DFT results

crystal; symmetry; case; method; remark; result
Ge; Fd-3m; Sn on Ge's site at the intrinsic stacking fault on (111), charge 0, relative to its site in the bulk; PBEsol on rescaled r2SCAN geometries (VASP); not checked against measurements; "E_seg (hexagonal stacking, 0.4 Å from the fault midplane) -0.041 eV; E_seg (hexagonal stacking, 2.9 Å from the fault midplane) -0.027 eV"
SiC; F-43m; interstitial Li at the intrinsic stacking fault on (111), charge +1, relative to its lowest site in the bulk on the polar fault's lower-energy side; HSE06 on r2SCAN geometries (VASP); "not checked against measurements; uncertain by about 0.01 eV from the potential step across the fault"; "relative energy of the site coordinated by 3 C, 1.4 Å from the fault centre towards the cation-terminated face 0.258 eV; relative energy of the site coordinated by 4 C, 4.1 Å from the fault centre towards the cation-terminated face 0.001 eV"